We ran GW (G0W0 from HSE06) on Li4Sr4AsP3 (Pm) and found that its calculated bandgap is 2.2 eV. When the (010) Ba4SbBr5 surface (C2/m) (slab thickness = 4.9 Å) is calculated with HSE06 hybrid DFT, the calculated bandgap is 1.8 eV. We ran vdW-DF-cx on Au3Cu3Ga (P63/m) and found that its calculated bandgap is 0.0 eV. When the (110) SrSc4Ni5 surface (P4/mmm) (slab thickness = 6.8 Å) is calculated with HSE12, the calculated bandgap is 0.0 eV.